Computed values

hafnium zirconium oxide HfZr3O8 (space group C222) by vdW-DF-cx -> computed widest gap near the Fermi level 4.035 eV, computed gap between filled and empty levels 4.035 eV
Ba2Sr7 intermetallic, (10-11)-cut slab, about 10 Å thick ({811} on the underlying cubic axes), with Y for the outermost Sr by optB88-vdW -> work function 2.61 eV